Simulation summary

polar o-phase of ZrO2 (space group Pca2_1) doped with V at 12.5% of cation sites and charge-balanced by vacancies on 3.12% of cation sites, relaxed lattice parameters and positions (zero stress), one Zr27V4O64 SQS, no configurational averaging / DFT-LDA (remark: not checked against measurements; uncertain, as one strain is very soft) / Hill bulk modulus, B_H: 179 GPa / shear modulus (Voigt–Reuss–Hill average): 77 GPa
fragmentation of surface-bound SiH3N(C(CH3)(NCH(CH3)2))(CH(CH3)2) into the adsorbates N,N'-diisopropylacetamidinate and SiH3 on the cobalt/silicon-terminated (100) face of CoSi, iPr-amd: N,N'-diisopropylacetamidinate / harmonic transition-state theory on RPBE//rev-vdW-DF2 (remark: a lower path, on which other bonds change too, may exist; it probably has a faster way to split) / log10 k_fwd (s⁻¹) at 200 °C: -5.8 / log10 k_fwd (s⁻¹) at 300 °C: -2.6 / log10 k_fwd (s⁻¹) at 400 °C: -0.4 / lg(k_rev/s⁻¹) at 300 °C, site-normalised, unit coverages: -10.0 / log₁₀ of the surface reaction probability per collision from the gas phase at 300 °C: -21.1
single Cu adatom on a single pseudomorphic layer of Pt on W(110) / r²SCAN+rVV10 (remark: the added element's arrangement is assumed) / distance to the closest Pt atom at the transition state for the easiest surface hop: 2.46 angstrom / height above the topmost atom of the clean surface at the saddle point of the lowest-barrier hop: 2.01 angstrom / Bader partial charge at the lowest-barrier hop's transition state: 0.18 e / absolute Hirshfeld spin moment of the adatom at the saddle point of the easiest hop: 0.00 μ_B
Langmuir–Hinshelwood step cyclo[CH2CHCHCHCH2CHCHCH](a) + O(a) → cyclo[CCHCH2CHCHCHCH2CH](a) + OH(a) over Rh(111) / harmonic transition-state theory on r²SCAN+rVV10//rev-vdW-DF2 (remark: the same calculation in rev-vdW-DF2 missed its lab check on barriers; the slab's lower magnetic state isn't used) / base-10 logarithm of the per-site forward rate constant in s⁻¹ at 200 °C and unit coverages: -2.7 / base-10 logarithm of the per-site forward rate constant in s⁻¹ at 300 °C and unit coverages: 0.1 / base-10 logarithm of the per-site forward rate constant in s⁻¹ at 400 °C and unit coverages: 2.1 / lg(k_rev/s⁻¹) at 300 °C, site-normalised, unit coverages: 2.1
a free-standing (111) film of 5 cation layers cut from polar orthorhombic (Pca21) Hf0.5Zr0.5O2, polar axis c, Hf and Zr in alternate planes, with 6 H2O taken up on each face per 45 Å² cell / one-shot HSE06 on r²SCAN+rVV10 orbitals and geometries (remark: not checked against measurements) / parent-crystal ΔE vs. bulk monoclinic (P21/c): 66.1 meV per cation
gaseous GaH2Br, name: bromodihydridogallium / B2GP-PLYP-D3(BJ)//ωB97X-D3(BJ) / vertical ionisation energy (VIE): 10.44 eV
clean α-Al2O3(0001), surface O atom (bonded to 5 Al; 2.2 Å below the adsorbate-free surface's top heavy atom) beside reacted ZnMe2 (split into CH3Zn (on O) and CH3 (on Al)), surface concentration Γ = 0.73 nm⁻² / HSE06 ΔSCF on r²SCAN+rVV10 geometries (remark: its lab check passed, but had no case like this; other products may be lower) / O 1s binding energy (referenced to the vacuum level of the adsorbate-free surface, calibrated to one measured line): 535.56 eV / O 1s core-level shift with respect to the substrate line: 0.33 eV
the gas-phase dissociative electron attachment e⁻ + P(CF3) → P + CF3⁻ / ωB97M-V//ωB97X-D3(BJ) (remark: not checked against measurements) / E_th (thermochemical, 0 K): 0.89 eV
w-GaN:Sc with Sc at 41.7% of cation sites, relaxed lattice parameters and positions (zero stress), one Ga28Sc20N48 SQS, no configurational averaging / hybrid DFT (HSE06) (remark: not checked against measurements) / squared thickness-mode coupling factor k_t²: 12.4 %
rutile phase of TiO2, (110) film strained 50% of the way to the lattice of SnO2, space group Ima2, the ideal rutile cell's axes a ≤ b / PBEsol on r²SCAN+rVV10 geometries (remark: not checked against measurements) / average Born effective charge of Ti along the a axis: 6.05 e / mean Born charge of titanium in the b direction: 6.05 e / mean titanium Born dynamical charge along c: 6.95 e / average Born effective charge of O along the a axis: -3.02 e / mean Born charge of oxygen in the b direction: -3.02 e / mean oxygen Born dynamical charge along c: -3.48 e
cleavage of the In–Sb bond by H3PO4 in water for the In(OH)2(H2O)-SbH2 cluster model of InSb, explicit solvation by 3 further H2O, 1 mol dm⁻³ etchant, mechanism in which the metal first coordinates the new ligand / PBE0-D3(BJ)/SMD//B3LYP-D4 (remark: this method missed its lab check; the change with temperature is unreliable; the metal has fewer neighbors than in many solids, so may react far more easily than its film; the metal may hold too few waters; ωB97M-V's barriers on metals are below measured ones) / log10 of the Eyring rate constant per bond (s⁻¹) at 80 °C and 1 M etchant: -4.1 / log10 of the Eyring rate constant per bond (s⁻¹) at 160 °C and 1 M etchant: -1.0
organosilicate glass (SiCOH) with CH2 as a quarter of its bridges (modelled as Si32C16O48H32), one CO molecule, at one cell's bottleneck, in a ring of 7 Si and 7 O atoms, centred 2.46 Å from the nearest atom of the undisturbed glass, closest contact C to O 2.69 Å / r²SCAN on r²SCAN+rVV10 geometries (remark: not checked against measurements; the glass is a bond-switching model) / overall permeation barrier along the optimal minimum-energy path (MEP) through the glass, referenced to the isolated gas species: 0.58 eV / bottleneck energy of the easiest diffusion path through the glass, relative to the most stable site: 0.66 eV
periclase (MgO), C_Mg center, 1 × 10²⁰ defects per cm³ in the -2 charge state, 2 unpaired spins each, carbon displaced to an interstitial-like position next to its vacated site, excluding scattering by free carriers / PBEsol (partly with r²SCAN force constants) + T-matrix and Boltzmann transport (remark: the same calculation in r2SCAN missed its lab check on dopants that give free carriers; leaves out scattering by the defect's spin or reorientation) / mean inverse phonon lifetime at 2 THz from the defect mass difference alone: 0.024 ns⁻¹ / mean inverse phonon lifetime at 3 THz from the defect mass difference alone: 0.12 ns⁻¹ / mean inverse phonon lifetime at 4 THz from the defect mass difference alone: 0.40 ns⁻¹ / mean inverse phonon lifetime at 6 THz from the defect mass difference alone: 2.1 ns⁻¹ / mean inverse phonon lifetime at 8 THz from the defect mass difference alone: 9.9 ns⁻¹ / mean inverse phonon lifetime at 12 THz from the defect mass difference alone: 14 ns⁻¹
reaction Mo(PhMe)2(g) + 3 (CH3)3CNH2(g) → Mo(s) + 3 CH3C(CH2)CH3(g) + 3 CH3CN(g) + 4 C2H4(g) / RPBE//rev-vdW-DF2 (remark: this method missed its lab check, putting depositions too far uphill) / electronic reaction energy ΔE_r: 4.01 eV / ΔG_rxn (200 °C, each gas at 1 bar): -1.85 eV / ΔG_rxn (300 °C, each gas at 1 bar): -2.93 eV / ΔG_rxn (400 °C, each gas at 1 bar): -4.00 eV
isolated neutral Ne–Zr atom pair, lowest state found, referenced to the free atoms / scalar-relativistic CCSD(T) (remark: not checked against measurements; less sure, as one determinant describes the pair poorly) / energy relative to the separated atoms at R = 0.9 Å: 102.0 eV / energy relative to the separated atoms at R = 1 Å: 66.86 eV
gas-phase reaction e + SiHBr2I → SiHBr2 + I⁺ + 2e / r²SCAN-D4//ωB97X-D3(BJ) (remark: not checked against measurements) / E_th (thermochemical, 0 K): 13.33 eV